Simulation summary

Crystal; Space group; Case; Functional; Remark; Result
SnHBr3; P63; -; rVV10; -; lowest optical phonon at the zone centre (negative if imaginary) 35.38 cm⁻¹
C23H11F5O2S2; P-1; P = 2 GPa; PET-OMat-S+D3(BJ) (machine-learned potential); -; lowest optical phonon at the zone centre (negative if imaginary) 32.12 cm⁻¹
AgGe2P3; Imm2; -; PBEsol; -; lowest optical phonon at the zone centre (negative if imaginary) 42.30 cm⁻¹
In2PbC; P63/mmc; -; PET-OMAD-S (machine-learned potential); -; lowest optical phonon at the zone centre (negative if imaginary) 18.48 cm⁻¹
C4H8N10O8; P-1; -; PET-OMat-S+D3(BJ) (machine-learned potential); doubtful: it relaxed to a cell whose proportions differ from the given one's by over 8%; lowest optical phonon at the zone centre (negative if imaginary) 66.49 cm⁻¹
HfZrTi2N4; R3m; -; PET-OMat-S (machine-learned potential); -; lowest optical phonon at the zone centre (negative if imaginary) 108.9 cm⁻¹
MnRh2Pt6 intermetallic; C2/m; -; SevenNet-0 (machine-learned potential); not the ground state; lowest optical phonon at the zone centre (negative if imaginary) 58.21 cm⁻¹
Sc9Al3SO2; P-3m1; -; PBEsol; -; lowest optical phonon at the zone centre (negative if imaginary) 89.04 cm⁻¹
yttrium gallium nitride (YGaN2); P3m1; -; PBEsol; -; "lowest optical phonon at the zone centre (negative if imaginary) 50.26 cm⁻¹; mean electronic relative permittivity 6.998; long-wavelength refractive index (mean over directions) 2.645"
Au2CdGeS4; I-42m; -; PBEsol; -; lowest optical phonon at the zone centre (negative if imaginary) -30.59 cm⁻¹
iron cobalt germanide (Fe2CoGe); P4/mmm; -; MACE-MPA-0 (machine-learned potential); -; lowest optical phonon at the zone centre (negative if imaginary) 139.2 cm⁻¹
PtCo3Ga4 intermetallic; R3; -; SevenNet-l3i5 (machine-learned potential); -; lowest optical phonon at the zone centre (negative if imaginary) 90.21 cm⁻¹
InAl2NAs2; P3m1; -; PET-OMat-S (machine-learned potential); -; lowest optical phonon at the zone centre (negative if imaginary) 29.78 cm⁻¹
Ba2CN2Cl2; C2/m; -; MACE-MPA-0 (machine-learned potential); -; lowest optical phonon at the zone centre (negative if imaginary) 55.39 cm⁻¹
Na3NbSe2Te2; Fmm2; -; PET-OMat-S (machine-learned potential); -; lowest optical phonon at the zone centre (negative if imaginary) 46.10 cm⁻¹
LiLuPtGe; F-43m; -; MACE-MPA-0 (machine-learned potential); -; lowest optical phonon at the zone centre (negative if imaginary) 126.9 cm⁻¹